{"formula": "orthorhombic BiCa2Sb2", "sg": "Immm", "case": "+2.4% biaxial strain in the (100) plane", "xc": "PBEsol+D3(BJ)", "near-Fermi-level density of states (DOS, window half-width ≈ 0.2 eV) [states/eV per atom]": 0.413, "strain energy per atom [meV atom⁻¹]": 6.353, "mean in-plane stress σ∥ (positive = tensile) [GPa]": 1.482}